Computed values

crystal	space group	system	theory	remark	result
Sn6TeS8	Cm	-	r2SCAN+rVV10	-	average DOS within approximately ±0.4 eV of the Fermi level 0.301 states/eV per atom; ΔH<sub>mix</sub> relative to Sn<sub>2</sub>Te<sub>3</sub> (R-3m) and Sn<sub>2</sub>S<sub>3</sub> (R-3m) 3.095 meV/atom
iridium bismuth oxide (IrBiO<sub>4</sub>)	-	slab cut parallel to the (001) plane, film thickness ~7 Å, plane indexed on the ordered lattice, As replacing the outermost Bi atoms	DFT-HSE06	-	theoretical VBM–CBM gap 0.28 eV
strontium lead telluride (SrPb<sub>2</sub>Te<sub>3</sub>)	No. 164	-	DFT-HSE06	-	theoretical VBM–CBM gap 1.71 eV
Hf<sub>6</sub>ZrC<sub>3</sub>N<sub>4</sub>	No. 12	neutral point defect V<sub>Hf</sub> (next to 6 C), periodic cell with 42 atoms	r2SCAN+SOC	-	average DOS within approximately ±0.4 eV of the Fermi level 0.219 states/eV per atom
tantalum vanadium nitride (TaV<sub>2</sub>N<sub>3</sub>)	No. 155	-	DFT-r2SCAN	-	volume 9.3 Å3/atom
ZrSn4S7Se3	P3m1	P substituting for Se (site 1 of 3), 1 in 9	DD-r2SCANH	-	theoretical HOMO-LUMO gap 0.000 eV
PdBaSbO₆	P312, No. 149	point defect Hᵢ×, 27-atom simulation cell	DFT-r2SCAN	-	average DOS within approximately ±0.4 eV of the Fermi level 0.542 states/eV per atom
niobium silver tin carbide (Nb<sub>4</sub>AgSnC<sub>2</sub>)	No. 187	neutral point defect Sn<sub>i</sub>, periodic cell with 32 atoms	DFT-r2SCAN	-	largest host-atom relaxation distance 0.928 angstrom
Sr2PbSnO6	P21/c	-	DFT-HSE06	-	volume 13.9 Å3/atom
MgZr<sub>2</sub>Pt intermetallic	No. 99	neutral point defect V<sub>Zr</sub> (13-fold site), 32-atom cell, chemical potentials of the pure elements	DFT-r2SCAN	-	formation energy 3.54 eV
Y6AuAg5	P2/m	Hg substituting for Au, 1 in 4	DFT-r2SCAN	-	energy of substitution 0.67 eV
MoTiV₂O₈	Cmm2, No. 35	(010) surface plane, film thickness 9.9 Å	DFT-HSE06	-	total magnetic moment per atom 0.28 μB per atom
sodium palladium germanide (NaPd<sub>3</sub>Ge<sub>2</sub>)	No. 74	point defect Ag<sub>Pd</sub> (site 2 of 2), on 1 of 18 sublattice sites	DFT-HSE06	-	energy of substitution 1.44 eV
Mg<sub>7</sub>InSn<sub>2</sub> intermetallic	No. 139	-	MS-B86bl	doubtful: it includes the strain energy of another functional's geometry	ΔE<sub>f</sub> -0.12 eV atom⁻¹
(010) Bi<sub>2</sub>InS<sub>4</sub>I surface	No. 12	slab thickness = 5.9 Å	DFT-r2SCAN	-	surface energy per unit area 0.48 J/m2
WMoS<sub>2</sub>Se<sub>2</sub>	-	point defect Br<sub>Se</sub> (next to 2 Mo and 1 W) in a sheet, on 1 of 12 sublattice sites	DFT-HSE06	doubtful	work function Φ 4.58 eV